compound; case; method; remark; result
the gas-phase reaction BMe2(OEt) → BMe2 + OEt; -; ωB97M(2)//PBE0-D3(BJ); not checked against measurements; enthalpy of bond dissociation at 298 K 574.9 kJ/mol
gas-phase reaction TiCp(OEt)3 → TiCp(OEt)2 + OEt; -; ωB97M(2)//PBE0-D3(BJ); not checked against measurements; enthalpy of bond dissociation at 298 K 359.4 kJ/mol
gas-phase reaction SnH3(NH2) → SnH2(NH2) + H; -; CCSD(T)//PBE0-D3(BJ); -; enthalpy of bond dissociation at 298 K 308.1 kJ/mol
gas-phase reaction AsH2(tBu) → AsH(tBu) + H; -; r2SCAN-D4//PBE0-D3(BJ); -; enthalpy of bond dissociation at 298 K 301.2 kJ/mol
gas-phase reaction BCl2(NEtMe) → BCl(NEtMe) + Cl; -; ωB97M(2)//PBE0-D3(BJ); not checked against measurements; enthalpy of bond dissociation at 298 K 504.7 kJ/mol
the gas-phase reaction SiCl3(NHtBu) → SiCl3 + NHtBu; -; ωB97M-V//PBE0-D3(BJ); not checked against measurements; "enthalpy of bond dissociation at 298 K 443.1 kJ/mol; Δ_rG (298 K, 1 bar) 385 kJ/mol; Δ_rG (500 K, 1 bar) 344 kJ/mol; Δ_rG (700 K, 1 bar) 303 kJ/mol"
the gas-phase reaction Ti(NMe2)(OH)3 → Ti(OH)3 + NMe2; -; CCSD(T)//PBE0-D3(BJ); not checked against measurements; enthalpy of bond dissociation at 298 K 306.4 kJ/mol
gas-phase reaction La(SH)3 → La(SH)2 + SH; -; r2SCAN-D4//PBE0-D3(BJ); not checked against measurements; enthalpy of bond dissociation at 298 K 385.0 kJ/mol
gas-phase reaction PbI4 → PbI3 + I; -; ωB97M(2)//PBE0-D3(BJ); -; enthalpy of bond dissociation at 298 K 157.6 kJ/mol
gas-phase reaction TaCl4(Me-amd) → TaCl4 + Me-amd; Me-amd: N,N'-dimethylacetamidinato; ωB97M-V//PBE0-D3(BJ); "not checked against measurements; unsure, as CCSD(T) disagrees"; "enthalpy of bond dissociation at 298 K 375.0 kJ/mol; Δ_rG (298 K, 1 bar) 319 kJ/mol; Δ_rG (500 K, 1 bar) 279 kJ/mol; Δ_rG (700 K, 1 bar) 239 kJ/mol"
gas-phase reaction MgCp(SMe) → MgCp + SMe; -; CCSD(T)//PBE0-D3(BJ); not checked against measurements; enthalpy of bond dissociation at 298 K 315.6 kJ/mol
gas-phase reaction AlMe2(O2CH) → AlMe2 + O2CH; -; PBE0-D3(BJ); not checked against measurements; "enthalpy of bond dissociation at 298 K 552.7 kJ/mol; ΔrS(298 K, 1 bar) 189 J/(mol K)"
gas-phase reaction Ru(C6H6)(dmbd) → Ru(dmbd) + C6H6; dmbd: 2,3-dimethylbutadiene; PBE0-D3(BJ); not checked against measurements; "enthalpy of bond dissociation at 298 K 295.1 kJ/mol; ΔrS(298 K, 1 bar) 181 J/(mol K)"
gas-phase reaction GeF4(SMe2) → GeF4 + Me2S; -; CCSD(T)//PBE0-D3(BJ); not checked against measurements; enthalpy of bond dissociation at 298 K 35.5 kJ/mol
the gas-phase reaction BMe2Cl → BMeCl + Me; -; ωB97M(2)//PBE0-D3(BJ); not checked against measurements; enthalpy of bond dissociation at 298 K 444.1 kJ/mol
the gas-phase reaction MoCl5(py) → MoCl5 + pyridine; py: pyridine; PBE0-D3(BJ); this method missed its lab check; "enthalpy of bond dissociation at 298 K 106.4 kJ/mol; ΔrS(298 K, 1 bar) 170 J/(mol K)"
the gas-phase reaction SOCl2 → SCl2 + O; -; ωB97M-V//PBE0-D3(BJ); not checked against measurements; "enthalpy of bond dissociation at 298 K 421.1 kJ/mol; Δ_rG (298 K, 1 bar) 381 kJ/mol; Δ_rG (500 K, 1 bar) 353 kJ/mol; Δ_rG (700 K, 1 bar) 326 kJ/mol"
gas-phase reaction TaCl4(SH) → TaCl4 + SH; -; PBE0-D3(BJ); not checked against measurements; "enthalpy of bond dissociation at 298 K 278.0 kJ/mol; ΔrS(298 K, 1 bar) 158 J/(mol K)"
gas-phase reaction RuF5 → RuF4 + F; -; ωB97M(2)//PBE0-D3(BJ); not checked against measurements; enthalpy of bond dissociation at 298 K 257.2 kJ/mol
the gas-phase reaction SbH2Et → SbH2 + Et; -; ωB97M-V//PBE0-D3(BJ); -; "enthalpy of bond dissociation at 298 K 222.8 kJ/mol; Δ_rG (298 K, 1 bar) 171 kJ/mol; Δ_rG (500 K, 1 bar) 135 kJ/mol; Δ_rG (700 K, 1 bar) 100 kJ/mol"
the gas-phase reaction RuH2(CO)4 → RuH2(CO)3 + CO; -; r2SCAN-D4//PBE0-D3(BJ); this method missed its lab check; enthalpy of bond dissociation at 298 K 168.2 kJ/mol
gas-phase reaction MoCpMe(CO)3 → MoCp(CO)3 + Me; -; r2SCAN-D4//PBE0-D3(BJ); -; enthalpy of bond dissociation at 298 K 174.3 kJ/mol
gas-phase reaction NH2F → NHF + H; -; CCSD(T)//PBE0-D3(BJ); not checked against measurements; enthalpy of bond dissociation at 298 K 377.2 kJ/mol
gas-phase reaction Sc(vinyl)3 → Sc(vinyl)2 + vinyl; -; ωB97M(2)//PBE0-D3(BJ); not checked against measurements; enthalpy of bond dissociation at 298 K 358.6 kJ/mol
gas-phase reaction Ni(CO)3(NH3) → Ni(CO)3 + NH3; -; PBE0-D3(BJ); this method missed its lab check; "enthalpy of bond dissociation at 298 K 60.2 kJ/mol; ΔrS(298 K, 1 bar) 137 J/(mol K)"
gas-phase reaction InH(NMe2)2 → InH(NMe2) + NMe2; -; ωB97M(2)//PBE0-D3(BJ); not checked against measurements; enthalpy of bond dissociation at 298 K 251.3 kJ/mol
gas-phase reaction Rh(Me-amd)(C2H4)2 → Rh(C2H4)2 + Me-amd; Me-amd: N,N'-dimethylacetamidinato; PBE0-D3(BJ); not checked against measurements; "enthalpy of bond dissociation at 298 K 302.7 kJ/mol; ΔrS(298 K, 1 bar) 188 J/(mol K)"
gas-phase reaction TeCl2 → TeCl + Cl; -; ωB97M-V//PBE0-D3(BJ); spin-orbit coupling is treated only roughly; "enthalpy of bond dissociation at 298 K 246.8 kJ/mol; Δ_rG (298 K, 1 bar) 213 kJ/mol; Δ_rG (500 K, 1 bar) 189 kJ/mol; Δ_rG (700 K, 1 bar) 166 kJ/mol"
gas-phase reaction Ga(Me-amd) → Ga + Me-amd; Me-amd: N,N'-dimethylacetamidinato; CCSD(T)//PBE0-D3(BJ); "not checked against measurements; the program warned about an electronic state"; enthalpy of bond dissociation at 298 K 371.6 kJ/mol
gas-phase reaction GaH2(CF3) → GaH(CF3) + H; -; r2SCAN-D4//PBE0-D3(BJ); not checked against measurements; enthalpy of bond dissociation at 298 K 326.2 kJ/mol
gas-phase reaction SnF(OH)3 → SnF(OH)2 + OH; -; CCSD(T)//PBE0-D3(BJ); not checked against measurements; enthalpy of bond dissociation at 298 K 372.6 kJ/mol
gas-phase reaction MnEt(CO)5 → Mn(CO)5 + Et; -; ωB97M-V//PBE0-D3(BJ); -; "enthalpy of bond dissociation at 298 K 180.6 kJ/mol; Δ_rG (298 K, 1 bar) 124 kJ/mol; Δ_rG (500 K, 1 bar) 85 kJ/mol; Δ_rG (700 K, 1 bar) 46 kJ/mol"